Simulation summary

- Ni1 Si3 Zr2 (P63/mmc, no. 194): HSE06 C33 374.4 GPa, C44 94.14 GPa, ν (Hill average) 0.240, longitudinal sound velocity v_l (polycrystalline) 7.118 km s⁻¹, transverse wave speed c_T in a polycrystalline solid 4.161 km s⁻¹, θ_D from elastic constants 562.6 K